Simulation summary

Ir₃Mn₂Rh₄ (space group C2/m) was studied in r²SCAN, where its net magnetic moment equals 0.00 μB per atom. GaScY₂ (space group P4/mmm) was studied in r²SCAN, where its formation energy equals -0.31 eV per atom. Cu2HgBr6 (space group C2/c) was studied in r2SCAN+U+rVV10, where its field gradient Vzz (Cu) equals -12.6 ×10²¹ V/m², its field gradient's asymmetry (Cu) equals 0.04, its quadrupole coupling size (Cu) equals 67.1 MHz and its highest NQR line (Cu) equals 33.6 MHz. Within r²SCAN, Y2In5Ge (space group Pmmm) is found to have a mean Bader charge (Y) of 1.50 e, a mean Bader charge (In) of -0.41 e and a mean Bader charge (Ge) of -0.93 e. In₈Pd₄Sr (space group I4/mmm) was studied in r²SCAN, where its formation energy equals -0.51 eV per atom. Within r2SCAN+rVV10 shifted to the HSE06 gap, AlCl₆Tl₃ (space group Cmc2₁) is found to have a refractive index at long wavelengths of 1.84, an electronic permittivity of 3.38, a refractive index at 589 nm of 1.89, a birefringence at long wavelengths of 0.025, a birefringence at 589 nm of 0.029 and a Abbe number of 25. F₇PaPb (space group P2₁/m) was studied in r2SCAN shifted to the HSE06 gap, where its onset of direct absorption at 1 per μm equals 5.55 eV, its calculated onset above band gap equals 0.28 eV, its onset of direct absorption at 10 per μm equals 5.79 eV, its direct absorption at 589 nm equals 0.00 per μm and its efficiency of an ideal solar cell 0.5 μm thick by direct absorption equals 0.0 %. As₂GdK₂O₈Rb (space group P3̄m1) was studied in r²SCAN, where its nearest neighbours (As–O) equals 1.65 Å, its nearest neighbours (Gd–O) equals 2.27 Å, its nearest neighbours (K–O) equals 2.54 Å and its nearest neighbours (Rb–O) equals 3.10 Å. La2Pt4Al3Sn (space group P-4m2) was studied in r²SCAN, where its volume equals 20.3 Å³ per atom. AlCOY (space group R3̄m) was studied in r²SCAN, where its mean electron effective mass equals 0.43 electron masses. Br₈MnSn₃ (space group R3̄m) was studied in r2SCAN+U+rVV10, where its formation energy equals -0.89 eV per atom. Within r²SCAN, Ba₆Ca₇ (space group R3̄m) is found to have a formation energy of -0.01 eV per atom. Within r²SCAN, Au₅TiZn₄ (space group Pmmm) is found to have a mean Bader charge (Ti) of 1.44 e, a mean Bader charge (Au) of -0.77 e and a mean Bader charge (Zn) of 0.60 e. Within r²SCAN, NpS₂ (space group Fm3̄m) is found to have a magnetisation of 0.51 T. N₂SeZr₂ (space group P3̄m1) was studied in r²SCAN, where its bulk over shear modulus equals 1.90, its longitudinal sound speed equals 6.57 km/s, its transverse sound speed equals 3.65 km/s, its mean sound speed equals 4.07 km/s, its Debye temperature equals 487 K and its minimum lattice thermal conductivity equals 1.2 W/(m K). Cl₆Rb₂Tc (space group Fm3̄m) was studied in r2SCAN+rVV10, where its formation energy equals -1.75 eV per atom. Ag₂LiO₄Pu (space group P2/m) was studied in r²SCAN, where its nearest neighbours (Pu–O) equals 1.97 Å, its nearest neighbours (Li–O) equals 2.03 Å and its nearest neighbours (Ag–O) equals 2.06 Å. Within r2SCAN+U+rVV10 shifted to the HSE06 gap, NH₄CoPO₄·H₂O (space group Pnma) is found to have an onset of direct absorption at 1 per μm of 4.93 eV, a calculated onset above band gap of 0.29 eV, an onset of direct absorption at 10 per μm of 7.23 eV, a direct absorption at 589 nm of 0.00 per μm and an efficiency of an ideal solar cell 0.5 μm thick by direct absorption of 0.0 %. Within r²SCAN, CP₂Sc₄ (space group Pbam) is found to have an electrons per atom (filled shells, Sc 3d) of 1.8, an electrons per atom (filled shells, C 2p) of 3.5, a band centre from the Fermi level (filled shells, C 2p) of -2.54 eV, an electrons per atom (filled shells, P 3p) of 4.1 and a band centre from the Fermi level (filled shells, P 3p) of -3.21 eV. ordered NaIn₀.₅Al₀.₅F₃ (space group R3) was studied in r²SCAN, where its electrons per atom (filled shells, F 2p) equals 5.7 and its band centre from the valence band top (filled shells, F 2p) equals -3.92 eV. Ag₆AtCl₅ (space group C2/m) was studied in r²SCAN, where its distance to the next valence band equals 0.05 eV. Within r²SCAN, KRaEuWO6 (space group F-43m) is found to have a sizes of spin moments (with spin-orbit coupling, Eu) of 5.90 μB and a net spin moment (with spin-orbit coupling) of 5.97 μB per formula unit. GaIr₄Zn₃ (space group I4/mmm) was studied in r²SCAN, where its formation energy equals -0.30 eV per atom. BiNi₄O₈ (space group R3̄) was studied in HSE06, where its calculated least direct gap equals 0.70 eV. quadruple perovskite Bi₂CdCl₁₂Cs₄ was studied in r2SCAN+rVV10, where its mean Bader basin volume (Cs) equals 38.7 Å³, its mean Bader basin volume (Bi) equals 19.9 Å³, its mean Bader basin volume (Cd) equals 15.2 Å³ and its mean Bader basin volume (Cl) equals 32.9 Å³. Au₄GeSr₂Zn₃ (space group P4̄m2) was studied in r²SCAN (remark: metallic, and in good metals electrons carry most of the heat), where its bulk over shear modulus equals 4.20, its longitudinal sound speed equals 3.25 km/s, its transverse sound speed equals 1.38 km/s, its mean sound speed equals 1.56 km/s, its Debye temperature equals 168 K and its minimum lattice thermal conductivity equals 0.44 W/(m K). AsBaMn₂P (space group I4mm) was studied in r²SCAN, where its electron density of states mass equals 0.62 m_e, its effective density of conduction states at 300 K equals 1.2e+19 per cm³, its distance to the next conduction band of its spin equals 0.12 eV, its hole mass equals 1.1 m_e, its hole density of states mass equals 1.9 m_e and its effective density of valence states at 300 K equals 6.3e+19 per cm³. CrF₄Sn (space group I4₁md) was studied in r2SCAN+U, where its formation energy equals -2.42 eV per atom. C₄Hf₆P (space group Cmcm) was studied in r²SCAN, where its electrons outside the atoms per formula unit equals 0.04. Sn-119 Mossbauer data on GaMg₆Sn (space group P4/mmm) was studied in r²SCAN, where its isomer shift against CaSnO3 or SnO2 (Sn) equals 2.05 mm/s, its quadrupole splitting (Sn) equals -0.26 mm/s, its field gradient Vzz (Sn) equals 3.13 ×10²¹ V/m² and its field gradient's asymmetry (Sn) equals 0.00. Br₄LiMn (space group P2/m) was studied in r2SCAN+U+rVV10, where its states at the Fermi level equals 0.16 per eV per atom. Within r²SCAN, Sc4Pd3Ga (space group R-3m) is found to have a width of hyperbolic range of 0.00 eV and a mean interband ε2 from 800 to 2500 nm of 31.